First-principles data

Q: What does r²SCAN+rVV10 give for an orthorhombic (Pca2_1) Hf<sub>0.5</sub>Zr<sub>0.5</sub>O<sub>2</sub>(001) ferroelectric capacitor with O-terminated RuO<sub>2</sub>(100) electrodes at zero bias (8 cation planes thick, ordered alloy, rutile RuO2 strained to fit the film, abrupt single-domain model, polarization counted from cubic fluorite, with 1/2 H added for each outermost cation at its top interface, polarized toward the top interface) (remark: not checked against measurements; an electrode reconstructed; an energy is sensitive to spin; the reference film became distorted at an interface; includes any change in the interface's reconstruction)?
A: The energy change from the stoichiometric interface (relative to H2 at 0 K, uncorrected) is -0.82 eV per H added.